formula; space group; theory; remark; ΔEf [eV atom⁻¹]
Pt2As; I4/mmm; PBEsol; -; -0.15
rhombohedral cadmium hafnate; #148; HSE06; -; -2.59
orthorhombic MoMn3; #71; r2SCAN; doubtful; 0.15
rhombohedral Cd4PbSeTe4; #160; r2SCAN; -; -0.52
CsNa2YCl6; R3; LDA; -; -2.23
tetragonal CdKCl2Br; #123; PBEsol; -; -1.41
tetragonal NbTaTi; #107; PET-OMat-S (machine-learned potential); -; 0.06
tetragonal Ga2SiS; #122; PET-OMAD-S+D3(BJ) (machine-learned potential); -; -0.29
rhombohedral AlHgAsSe; #160; PBEsol; -; -0.34
monoclinic ZnMnSr2O2Se2; #8; r2SCAN+rVV10; -; -2.07
rhombohedral Al4PdSi; #166; PET-OMAD-S (machine-learned potential); -; -0.33
tetragonal Hg8SeTe7; #115; r2SCAN+D3(BJ)-ATM; -; -0.18